Computed values

| compound | case | theory | remark | result |
|---|---|---|---|---|
| loss of Cl from RhCl(CO)2* giving Rh(CO)2* + Cl* on Si-terminated MnP-type RhSi(011), axes b < a < c, pre-dosed with 12.6 Si per nm² | slab cell with a surface area of 1.58 nm² | harmonic transition-state theory on rev-vdW-DF2 | this method missed its lab check on clean surfaces' barriers; the surface itself rearranges; an adsorbed state may be short-lived; it may split as it lands; the saddle has no imaginary mode on a rigid slab; the search may have missed a lower arrangement of the layer; the saddle is mainly another motion than the bond's breaking; may be too fast, as any rise to the separated fragments isn't counted | log10 of the forward rate constant in s⁻¹ (200 °C) 10.8; log10 of the forward rate constant in s⁻¹ (300 °C) 11.1; log10 of the forward rate constant in s⁻¹ (400 °C) 11.3 |
| H transfer from adsorbed CCHCHCHCHC to the Mo/Si-terminated tetragonal MoSi2(110) surface to give CCHCHCCHC* and H* | - | harmonic transition-state theory on r²SCAN+rVV10//rev-vdW-DF2 | the same calculation in rev-vdW-DF2 missed its lab check on barriers; the barrier may be too low, as DFT didn't follow the whole path | log10 of the forward rate constant in s⁻¹ (200 °C) 3.8; log10 of the forward rate constant in s⁻¹ (300 °C) 5.5; log10 of the forward rate constant in s⁻¹ (400 °C) 6.7; log10 of the backward rate constant in s⁻¹ (300 °C, per site at unit coverages) 6.2 |
| the reaction H2O2* → OOH* + H* on Ir(111) precovered with 1.9 hfac per nm² | 1.61 nm² cell, hfac: hexafluoroacetylacetonate | harmonic transition-state theory on RPBE//rev-vdW-DF2 | an adsorbed state may be short-lived; the barrier may be far too high, as the path may not begin at the reactant's lowest pose; only an estimate, as no saddle converged; may be too fast, as any rise to the separated fragments isn't counted; a reactant or product has no intact minimum; further bonds break past the saddle; the reactant is unbound in this method, so this means little | log10 of the forward rate constant in s⁻¹ (200 °C) 8.9; log10 of the forward rate constant in s⁻¹ (300 °C) 9.6; log10 of the forward rate constant in s⁻¹ (400 °C) 10.1 |
| CH3C(N)NC* → CH2C(N)NC* + H* on Al/Ru-terminated RuAl(110) | - | harmonic transition-state theory on r²SCAN+rVV10//rev-vdW-DF2 | the same calculation in rev-vdW-DF2 missed its lab check on barriers; the slab's lower magnetic state isn't used | log10 of the forward rate constant in s⁻¹ (200 °C) 3.9; log10 of the forward rate constant in s⁻¹ (300 °C) 5.4; log10 of the forward rate constant in s⁻¹ (400 °C) 6.4; log10 of the backward rate constant in s⁻¹ (300 °C, per site at unit coverages) 5.5 |
| reaction Rh(cod)(Cp)* + O* → Rh(cyclo[CCHCHCHCH])(cod)* + OH* on Rh(100) | cod: 1,5-cyclooctadiene | harmonic transition-state theory on r²SCAN+rVV10//rev-vdW-DF2 | the same calculation in rev-vdW-DF2 missed its lab check on barriers | log10 of the forward rate constant in s⁻¹ (200 °C, per site at unit coverages) 4.4; log10 of the forward rate constant in s⁻¹ (300 °C, per site at unit coverages) 5.8; log10 of the forward rate constant in s⁻¹ (400 °C, per site at unit coverages) 6.8 |
| decomposition of SiCl4* to SiCl3* + Cl* over silicon-terminated NiSi2(111) with preadsorbed nickel (15.6 atoms/nm²) | slab cell with a surface area of 1.15 nm² | harmonic transition-state theory on RPBE//rev-vdW-DF2 | DFT didn't follow the whole path; the reactant is unbound in this method, so this means little | log10 of the forward rate constant in s⁻¹ (200 °C) 10.4; log10 of the forward rate constant in s⁻¹ (300 °C) 10.9; log10 of the forward rate constant in s⁻¹ (400 °C) 11.2 |
| reaction of adsorbed AlH3 with adsorbed CuI to form adsorbed AlH3I and an adsorbed copper atom on Al/Cu-terminated θ-CuAl2(101) | - | harmonic transition-state theory on RPBE//rev-vdW-DF2 | further bonds break past the saddle | log10 of the forward rate constant in s⁻¹ (200 °C, per site at unit coverages) 9.0; log10 of the forward rate constant in s⁻¹ (300 °C, per site at unit coverages) 9.6; log10 of the forward rate constant in s⁻¹ (400 °C, per site at unit coverages) 10.0; log10 of the backward rate constant in s⁻¹ (300 °C, per site at unit coverages) 10.9 |
| Pt(CH3)(ads) → Pt(CH2)(ads) + H(ads) on the Pt(111) surface | - | harmonic transition-state theory on optB88-vdW//rev-vdW-DF2 | the same calculation in rev-vdW-DF2 missed its lab check on barriers; the barrier may be too low, as DFT didn't follow the whole path | log10 of the forward rate constant in s⁻¹ (200 °C) 4.1; log10 of the forward rate constant in s⁻¹ (300 °C) 5.5; log10 of the forward rate constant in s⁻¹ (400 °C) 6.5; log10 of the backward rate constant in s⁻¹ (300 °C, per site at unit coverages) 6.6 |
| CH3CH(CH3)OH* → CH3C(CH3)OH* + H* on Ru(0001) already carrying 2.0 × 10¹⁴ CH2CHCHCH2/cm² | slab cell with a surface area of 1.02 nm² | harmonic transition-state theory on RPBE//rev-vdW-DF2 | may be too fast, as any rise to the separated fragments isn't counted; the reactant is unbound in this method, so this means little | log10 of the forward rate constant in s⁻¹ (200 °C) -0.6; log10 of the forward rate constant in s⁻¹ (300 °C) 1.6; log10 of the forward rate constant in s⁻¹ (400 °C) 3.3 |
| reaction H2* → 2 H* on Al-terminated Al3Ti(110) precovered with 3.6 N(CH3)2 per nm² | slab cell with a surface area of 1.4 nm² | harmonic transition-state theory on r²SCAN+rVV10//rev-vdW-DF2 | the same calculation in rev-vdW-DF2 missed its lab check on clean surfaces' barriers; DFT didn't follow the whole path | log10 of the forward rate constant in s⁻¹ (200 °C) 5.5; log10 of the forward rate constant in s⁻¹ (300 °C) 6.4; log10 of the forward rate constant in s⁻¹ (400 °C) 7.0; log10 of the backward rate constant in s⁻¹ (300 °C, per site at unit coverages) 2.4; log10 of the reaction probability per collision from the gas (300 °C, if the layer doesn't block it) -5.6 |
| the reaction SiH2* → SiH* + H* on Si/Ti-terminated Ti5Si3(0001) | - | harmonic transition-state theory on RPBE//rev-vdW-DF2 | the program warned about an electronic state; the barrier may be too low, as DFT didn't follow the whole path | log10 of the forward rate constant in s⁻¹ (200 °C) 10.3; log10 of the forward rate constant in s⁻¹ (300 °C) 10.9; log10 of the forward rate constant in s⁻¹ (400 °C) 11.3; log10 of the backward rate constant in s⁻¹ (300 °C, per site at unit coverages) 3.6 |
| decomposition of Si3H8* to SiH3SiH2SiH2* + H* over silicon-terminated Mo3Si(110) with preadsorbed bromine (7.4 atoms/nm²) | slab cell with a surface area of 1.35 nm² | harmonic transition-state theory on optB88-vdW//rev-vdW-DF2 | the same calculation in rev-vdW-DF2 missed its lab check on clean surfaces' barriers; it may split as it lands; the layer rearranges into a higher form than its reference, and a lower one may exist; only an estimate, as no saddle converged | log10 of the forward rate constant in s⁻¹ (200 °C) -3.2; log10 of the forward rate constant in s⁻¹ (300 °C) -0.7; log10 of the forward rate constant in s⁻¹ (400 °C) 1.0 |
| bond scission in Ta(CH3)3Cl2* yielding Ta(CH3)3Cl* + Cl* on Si-terminated TaSi2(10-12) after adsorption of an additional 11.8 Si atoms nm⁻² | slab cell with a surface area of 1.53 nm² | harmonic transition-state theory on optB88-vdW//rev-vdW-DF2 | the same calculation in rev-vdW-DF2 missed its lab check on clean surfaces' barriers; no saddle, as the path falls straight to the products; may be too fast, as any rise to the separated fragments isn't counted | log10 of the forward rate constant in s⁻¹ (200 °C) 12.9; log10 of the forward rate constant in s⁻¹ (300 °C) 12.9; log10 of the forward rate constant in s⁻¹ (400 °C) 12.8; log10 of the reaction probability per collision from the gas (300 °C) 0.0 |
| H abstraction from SiH4* forming SiH3* and H* on Mo(110) functionalized with 1.7 acac per nm² | 1.75 nm² cell, acac: acetylacetonate | harmonic transition-state theory on r²SCAN+rVV10//rev-vdW-DF2 | the same calculation in rev-vdW-DF2 missed its lab check on clean surfaces' barriers; the layer rearranges into a higher form than its reference, and a lower one may exist; an adsorbed state may be short-lived; it may split as it lands; the search may have missed a lower arrangement of the layer; no saddle, as the path falls straight to the products | log10 of the forward rate constant in s⁻¹ (200 °C) 11.8; log10 of the forward rate constant in s⁻¹ (300 °C) 11.9; log10 of the forward rate constant in s⁻¹ (400 °C) 12.0 |
| the reaction cyclo[C(CH3)CHCCHCH]* → cyclo[C(CH2)CHCCHCH]* + H* on Al-terminated D023-ZrAl3(110) | - | harmonic transition-state theory on r²SCAN+rVV10//rev-vdW-DF2 | the same calculation in rev-vdW-DF2 missed its lab check on barriers | log10 of the forward rate constant in s⁻¹ (200 °C) 0.1; log10 of the forward rate constant in s⁻¹ (300 °C) 2.2; log10 of the forward rate constant in s⁻¹ (400 °C) 3.7; log10 of the backward rate constant in s⁻¹ (300 °C, per site at unit coverages) 4.5 |
| acac(ads) → CH3CCHC(CH3)O(ads) + O(ads) on Al-terminated Ni2Al3(10-11) | acac: acetylacetonate | harmonic transition-state theory on RPBE//rev-vdW-DF2 | - | log10 of the forward rate constant in s⁻¹ (200 °C) 9.3; log10 of the forward rate constant in s⁻¹ (300 °C) 9.9; log10 of the forward rate constant in s⁻¹ (400 °C) 10.3; log10 of the backward rate constant in s⁻¹ (300 °C, per site at unit coverages) -2.4 |
| SiBrCH3(ads) → CH3(ads) + SiBr(ads) on ZrSi2(021) (Si termination, axis order c < a < b) | - | harmonic transition-state theory on r²SCAN+rVV10//rev-vdW-DF2 | the same calculation in rev-vdW-DF2 missed its lab check on barriers | log10 of the forward rate constant in s⁻¹ (200 °C) -2.9; log10 of the forward rate constant in s⁻¹ (300 °C) -0.2; log10 of the forward rate constant in s⁻¹ (400 °C) 1.7; log10 of the backward rate constant in s⁻¹ (300 °C, per site at unit coverages) -5.4 |
| the reaction AlClF* → AlCl* + F* on Al-terminated NiAl(100) | - | harmonic transition-state theory on rev-vdW-DF2 | this method missed its lab check on barriers | log10 of the forward rate constant in s⁻¹ (200 °C) 8.9; log10 of the forward rate constant in s⁻¹ (300 °C) 9.6; log10 of the forward rate constant in s⁻¹ (400 °C) 10.1; log10 of the backward rate constant in s⁻¹ (300 °C, per site at unit coverages) 5.6 |
| elementary step Co(NO)* + * → Co* + NO* on CoSi2(110) (Co/Si termination) | - | harmonic transition-state theory on RPBE//rev-vdW-DF2 | - | log10 of the forward rate constant in s⁻¹ (200 °C) 11.9; log10 of the forward rate constant in s⁻¹ (300 °C) 12.2; log10 of the forward rate constant in s⁻¹ (400 °C) 12.5; log10 of the backward rate constant in s⁻¹ (300 °C, per site at unit coverages) 4.1 |
| reaction PtCl2(CO)2* → PtCl2(CO)* + CO* on Si-terminated PtSi(011) (axes b < a < c) precovered with 17.7 Pt per nm² | slab cell with a surface area of 1.58 nm² | harmonic transition-state theory on RPBE//rev-vdW-DF2 | the surface itself rearranges; an adsorbed state may be short-lived; may be too fast, as any rise to the separated fragments isn't counted | log10 of the forward rate constant in s⁻¹ (200 °C) 12.6; log10 of the forward rate constant in s⁻¹ (300 °C) 12.6; log10 of the forward rate constant in s⁻¹ (400 °C) 12.7 |
| the reaction HN(CH3)2* → N(CH3)2* + H* on Al/Cu-terminated η2-CuAl(001) (axes b < c < a) | - | harmonic transition-state theory on RPBE//rev-vdW-DF2 | - | log10 of the forward rate constant in s⁻¹ (200 °C) 3.9; log10 of the forward rate constant in s⁻¹ (300 °C) 5.6; log10 of the forward rate constant in s⁻¹ (400 °C) 6.7; log10 of the backward rate constant in s⁻¹ (300 °C, per site at unit coverages) 5.5; log10 of the reaction probability per collision from the gas (300 °C) -6.2 |
| SiBr2* → SiBr* + Br* on the Si-terminated Mo5Si3(110) surface | - | harmonic transition-state theory on optB88-vdW//rev-vdW-DF2 | the same calculation in rev-vdW-DF2 missed its lab check on barriers | log10 of the forward rate constant in s⁻¹ (200 °C) 6.3; log10 of the forward rate constant in s⁻¹ (300 °C) 7.5; log10 of the forward rate constant in s⁻¹ (400 °C) 8.2; log10 of the backward rate constant in s⁻¹ (300 °C, per site at unit coverages) 3.7; log10 of the reaction probability per collision from the gas (300 °C) 0.0 |
| W(CH3)Br4* + H* -> WBr4* + CH4* on W (110) | - | harmonic transition-state theory on rev-vdW-DF2 | this method missed its lab check on barriers; the barrier may be far too high, as the path may not begin at the reactant's lowest pose; the path's real top is probably higher; only an estimate, as no saddle converged | log10 of the forward rate constant in s⁻¹ (200 °C, per site at unit coverages) 5.4; log10 of the forward rate constant in s⁻¹ (300 °C, per site at unit coverages) 6.9; log10 of the forward rate constant in s⁻¹ (400 °C, per site at unit coverages) 7.8; log10 of the backward rate constant in s⁻¹ (300 °C, per site at unit coverages) 4.1 |
| reaction Sc(Me-amd)Cp2* + H* → Sc(Me-amd)(Cp)* + CpH* on Al/Sc-terminated Al3Sc(111) precovered with 6.9 H per nm² | 2.03 nm² cell, Me-amd: N,N'-dimethylacetamidinate | harmonic transition-state theory on r²SCAN+rVV10//rev-vdW-DF2 | the same calculation in rev-vdW-DF2 missed its lab check on clean surfaces' barriers; the layer rearranges into a higher form than its reference, and a lower one may exist; the search may have missed a lower arrangement of the layer; the barrier may be too low, as DFT didn't follow the whole path; DFT didn't follow the whole path; the saddle is mainly another motion than the bond's breaking; may be too fast, as any rise to the separated fragments isn't counted | log10 of the forward rate constant in s⁻¹ (200 °C, per site at unit coverages) -6.5; log10 of the forward rate constant in s⁻¹ (300 °C, per site at unit coverages) -3.1; log10 of the forward rate constant in s⁻¹ (400 °C, per site at unit coverages) -0.7 |